Rh in Fm-3m, Ru migration by the vacancy mechanism, on Rh's site, paired with a vacancy of Rh / optB86b-vdW on r2SCAN geometries / magnetic moment of Ru at the transition state: 0.0 μB
Hf in P63/mmc, Ru on Hf's site / r²SCAN / μ(Ru): 0.0 μB / defect relaxation volume: -8.0 Å³ / closest Ru-Hf contact: 2.62 Å